DFT results

G0W0 from r²SCAN run on tetragonal Cs₂GeMgSe₄ in I4̄2m finished: lowest direct r2SCAN+G0W0 bandgap = 3.96 eV, minimum direct gap minus fundamental gap from G0W0 on top of r2SCAN = 0.10 eV
DFT-r2SCAN run on hexagonal CaCdSn in P6̄2m finished: hyperbolic bandwidth = 0.00 eV, chroma in the L*a*b* color space = 3, color coordinate L* = 82, a* = 1, CIE b* = 3, α_sol (flat surface) = 43 %
an independent-particle absorption spectrum (r²SCAN, shifted to HSE06's gap) run on HgV2O6 in C2/m finished: high-frequency dielectric constant ε_∞ in the independent-particle approximation = 4.94, constringence = 18.3, variation of the optical absorption onset with polarisation = 0.08 eV, computed absorption onset relative to the band gap = 0.11 eV
DFT-r2SCAN run on rhombohedral In₄Sn in R3m, wavelength: 633, thickness: 10 finished: lowest principal plasma energy = 8.21 eV, intermediate principal plasma energy normalized to the largest = 1, reflectance at 633 nm = 88 %, Q_LSP (−ε′/ε″) at 633 nm = 2.01, color coordinate L* = 96, a* = -1
DFT-r2SCAN run on SnNbS2 in P-6m2 finished: D_calc = 5.42 g/cm3, energy above the convex hull of competing phases = 2 meV/atom, cohesive energy E_c = 4.88 eV/atom, density of states at the Fermi level = 0.29 per eV per atom [observed: SnNbS2 (P63/mmc): density = 5.51 g/cm³ (X-ray density, X-ray powder diffraction)]
r²SCAN+rVV10 run on RhAsO in Pca21 finished: D_calc = 8.16 g/cm3, energy above the convex hull of competing phases = -61 meV/atom, cohesive energy E_c = 4.89 eV/atom
r²SCAN with independent particles and HSE06's gap run on trigonal B₄N₄P₄Se₃ in P3 finished: high-frequency dielectric constant ε_∞ in the independent-particle approximation = 3.54, constringence = 16.4, variation of the optical absorption onset with polarisation = 0.27 eV, theoretical maximum solar cell efficiency for a film 500 nm thick = 2.5 %, linear absorption coefficient at a wavelength of 589 nm = 0.00 per μm
DFT-r2SCAN run on KBe4SiAs2 in P4/mmm finished: volume per atom = 16.8 Å³/atom
DFT-HSE06 run on orthorhombic CuP₃Si₂ in Imm2 finished: computed band gap = 0.29 eV
G0W0 from r²SCAN run on triclinic AsH₇Si₇ in P1 finished: computed minimum direct gap minus fundamental gap from G0W0, excluding exciton binding = 0.00 eV
DFT-r2SCAN run on Mg2Rh in I4/mmm finished: D_calc = 4.95 g/cm3, energy above the convex hull of competing phases = -26 meV/atom, density of states at the Fermi level = 0.30 per eV per atom
r²SCAN+rVV10 with independent particles and HSE06's gap, at long wavelengths run on triclinic Cl₁₀PtSc₆ in P1̄ finished: long-wavelength birefringence in the independent-particle approximation = 0.145, long-wavelength refractive index (IPA) = 2.67
DFT-r2SCAN run on tetragonal BaKNb₂O₆ in P4/mmm finished: bulk resistivity at room temperature = 20.6 μΩ·cm
DFT-r2SCAN run on monoclinic BaO₂Pb in C2/c finished: electron density-of-states effective mass = 0.74 mₑ, lightest principal electron mass = 0.45 mₑ, heaviest principal electron mass = 1.38 mₑ, splitting between the lowest and next conduction bands at the conduction band minimum = 1.29 eV, hole DOS mass = 1.36 mₑ, lowest hole effective mass in any crystal direction = 0.66 mₑ
DFT-HSE06 run on rhombohedral GaGePSi in R3m finished: computed E_g^dir = 1.67 eV, D_calc = 4.01 g/cm3, energy above the convex hull of competing phases = 23 meV/atom
r²SCAN+rVV10 run on triclinic C₄O₅Ti in P1 finished: D_calc = 2.58 g/cm3, cohesive energy E_c = 6.30 eV/atom